Simulation summary

formula & space group & theory & result \\
\hline
Ba$_{2}$CeYO$_{6}$ & P2$_{1}$/c, #14 & r²SCAN & Ba 5p orbital occupancy per atom 5.9; occupied Ba 5p band center relative to the Fermi level -10.57 eV; Ce 5d orbital occupancy per atom 1.6; occupied Ce 5d band center relative to the Fermi level -2.19 eV; Ce 4f orbital occupancy per atom 0.9; occupied Ce 4f band center relative to the Fermi level -0.96 eV \\
V$_{2}$RhPtH & P4/mmm, #123 & r²SCAN & Fermi-level DOS including spin-orbit effects 0.49 per eV per atom; cohesion energy calculated with SO coupling 4.87 eV/atom \\
NbPtGa & P$\bar{6}$m2, #187 & r²SCAN & Ga 4p orbital occupancy per atom 2.4; occupied Ga 4p band center relative to the Fermi level -3.82 eV \\
ordered Mg$_{0.5}$Zn$_{0.5}$TiO$_{3}$ & R3, #146 & r²SCAN & pressure coefficient of the band gap dE_g/dP 3.1 meV/GPa; calculated band-gap deformation potential dE_g/d ln V -0.57 eV; calculated derivative of the smallest direct gap with respect to ln V -0.82 eV; modulus of hydrostatic compression 183 GPa \\
Cs2PaI4Cl2 & C2/m & r²SCAN+rVV10 shifted to the HSE06 gap & refractive index at 48° from [001] at a wavelength of 589 nm 1.79; 589 nm refractive index along an indicatrix axis inclined at 40° to a 1.86; refractive index along the b axis at 589 nm 1.88 \\
GaGeSe & R$\bar{3}$m, #166 & r²SCAN+rVV10 shifted to the HSE06 gap & calculated absorption edge offset above E$_{g}$ 0.12 eV; direct absorption onset at α = 10 μm⁻¹ 2.71 eV; 589 nm absorption coefficient due to k-conserving transitions 2.7 per μm; ideal solar conversion efficiency of a 0.5 micron thick PV cell without phonon-assisted absorption 26.5 % \\
LaY2AlO & P4/mmm & r²SCAN & ⟨V$_{Bader}$⟩(La) 24.6 Å3; ⟨V$_{Bader}$⟩(Y) 19.0 Å3; ⟨V$_{Bader}$⟩(Al) 38.2 Å3; ⟨V$_{Bader}$⟩(O) 12.5 Å3 \\
FeRh$_{5}$Pd$_{2}$ & I4/mmm, #139 & r²SCAN & Fe 3d orbital occupancy per atom 6.4; occupied Fe 3d band center relative to the Fermi level -3.58 eV; Rh 4d orbital occupancy per atom 8.2; occupied Rh 4d band center relative to the Fermi level -2.73 eV; Pd 4d orbital occupancy per atom 9.2; occupied Pd 4d band center relative to the Fermi level -3.07 eV \\